{"compound": "AgNiPCl", "space_group": "R3m", "method": "PBEsol", "remark": "doubtful: the average over energy may be far from the value at the Fermi level itself, and can even change the other way", "near-Fermi-level density of states (DOS, window half-width ≈ 0.2 eV) [states/eV per atom]": 0.621}
{"compound": "IrAl", "space_group": "P3m1", "method": "r2SCAN", "near-Fermi-level density of states (DOS, window half-width ≈ 0.2 eV) [states/eV per atom]": 0.471}
{"compound": "Hf3TiSi4", "space_group": "Cmmm", "method": "r2SCAN", "near-Fermi-level density of states (DOS, window half-width ≈ 0.2 eV) [states/eV per atom]": 0.229}
{"compound": "La2NiZnSb4", "space_group": "P-4m2", "system": "-2.4% (110) biaxial strain, out-of-plane dimension fixed", "method": "PBEsol", "near-Fermi-level density of states (DOS, window half-width ≈ 0.2 eV) [states/eV per atom]": 0.306, "E_strain [meV per atom]": 16.17, "half-trace of the in-plane stress tensor (compression negative) [GPa]": -4.727}
{"compound": "W3Ag", "space_group": "Cmmm", "system": "pressure: 1.5 GPa", "method": "revPBE", "near-Fermi-level density of states (DOS, window half-width ≈ 0.2 eV) [states/eV per atom]": 0.603, "average Fermi velocity [10⁵ m/s]": 5.430}
{"compound": "LaIrSi3", "space_group": "I4mm", "system": "biaxial ε∥ = -2%, (001) plane", "method": "r2SCAN", "near-Fermi-level density of states (DOS, window half-width ≈ 0.2 eV) [states/eV per atom]": 0.288, "E_strain [meV per atom]": 10.95, "half-trace of the in-plane stress tensor (compression negative) [GPa]": -4.981}
{"compound": "HfNbSe3Te", "system": "two-dimensional structure", "method": "rSCAN", "near-Fermi-level density of states (DOS, window half-width ≈ 0.2 eV) [states/eV per atom]": 0.428}
{"compound": "CrAsSe4", "system": "sheet, -1.5% biaxial strain in its plane", "method": "LDA", "near-Fermi-level density of states (DOS, window half-width ≈ 0.2 eV) [states/eV per atom]": 0.526, "spin polarization near EF [%]": 43.73, "maximum local spin moment [μ_B]": 2.007, "E_strain [meV per atom]": 5.066, "mean normal membrane stress (tension positive) [N/m]": -1.558}
{"compound": "LiMg2", "space_group": "P-62m", "method": "LDA", "near-Fermi-level density of states (DOS, window half-width ≈ 0.2 eV) [states/eV per atom]": 0.410, "energy difference ΔE with respect to the P-3m1 phase [meV per atom]": -16.92}
{"compound": "Cu2IrGa", "space_group": "Fm-3m", "system": "at 15 GPa", "method": "PBEsol", "near-Fermi-level density of states (DOS, window half-width ≈ 0.2 eV) [states/eV per atom]": 0.419, "average Fermi velocity [10⁵ m/s]": 7.156}
{"compound": "CrMoN2", "space_group": "P-3m1", "system": "pressure: 2 GPa", "method": "optB86b-vdW", "remark": "doubtful", "near-Fermi-level density of states (DOS, window half-width ≈ 0.2 eV) [states/eV per atom]": 0.678, "average Fermi velocity [10⁵ m/s]": 4.360}
{"compound": "TaWS2Se2", "system": "two-dimensional structure, in-plane uniaxial ε = -0.8%, ⊥ shortest lattice translation", "method": "PBEsol", "near-Fermi-level density of states (DOS, window half-width ≈ 0.2 eV) [states/eV per atom]": 0.488, "E_strain [meV per atom]": 0.887, "uniaxial stress as force per unit width (positive for tension) [N/m]": -0.909}
{"compound": "Ti2PtNiSi4", "space_group": "Pm", "system": "-0.5% biaxial strain in the (010) plane", "method": "WC", "near-Fermi-level density of states (DOS, window half-width ≈ 0.2 eV) [states/eV per atom]": 0.603}
{"compound": "NbAs", "space_group": "P6_3/mmc", "method": "WC", "near-Fermi-level density of states (DOS, window half-width ≈ 0.2 eV) [states/eV per atom]": 0.397, "average Fermi velocity [10⁵ m/s]": 3.221, "energy difference ΔE with respect to the I41md phase [meV per atom]": 56.33}
{"compound": "Ge5Si2C3", "space_group": "R3m", "system": "[0001]–[11-20] shear strain: +1.2%", "method": "r2SCAN", "near-Fermi-level density of states (DOS, window half-width ≈ 0.2 eV) [states/eV per atom]": 0.161}
{"compound": "Ti2NbN3", "space_group": "I4/mmm", "system": "biaxial ε∥ = +1.5%, (001) plane", "method": "optB88-vdW", "near-Fermi-level density of states (DOS, window half-width ≈ 0.2 eV) [states/eV per atom]": 0.463}
{"compound": "TiTaC2", "space_group": "R-3m", "method": "r2SCAN", "near-Fermi-level density of states (DOS, window half-width ≈ 0.2 eV) [states/eV per atom]": 0.282, "average Fermi velocity [10⁵ m/s]": 7.171}
{"compound": "TaTiRu2Co2", "space_group": "Imm2", "method": "r2SCAN", "near-Fermi-level density of states (DOS, window half-width ≈ 0.2 eV) [states/eV per atom]": 1.137}
{"compound": "HfNbNi6", "space_group": "P-6m2", "method": "PBEsol", "near-Fermi-level density of states (DOS, window half-width ≈ 0.2 eV) [states/eV per atom]": 0.553}
{"compound": "Cu3CSe", "space_group": "Amm2", "method": "PBE", "near-Fermi-level density of states (DOS, window half-width ≈ 0.2 eV) [states/eV per atom]": 0.496}
{"compound": "Nb3Co3Ge2Si", "space_group": "P-62m", "method": "PBE", "near-Fermi-level density of states (DOS, window half-width ≈ 0.2 eV) [states/eV per atom]": 0.693, "spin polarization near EF [%]": 10.75, "maximum local spin moment [μ_B]": 0.493}
{"compound": "Cd3SeTe2", "space_group": "P-3m1", "method": "RPBE+SOC", "near-Fermi-level density of states (DOS, window half-width ≈ 0.2 eV) [states/eV per atom]": 0.320}
{"compound": "Ti3VSi3Ge", "space_group": "Pm", "method": "PBEsol", "near-Fermi-level density of states (DOS, window half-width ≈ 0.2 eV) [states/eV per atom]": 0.635}
{"compound": "ZrPt2NiSi4", "space_group": "Pm", "system": "+2.4% uniaxial strain along [001]", "method": "PBE", "near-Fermi-level density of states (DOS, window half-width ≈ 0.2 eV) [states/eV per atom]": 0.573, "E_strain [meV per atom]": 2.287, "σ_uniaxial (tensile > 0) [GPa]": 1.656}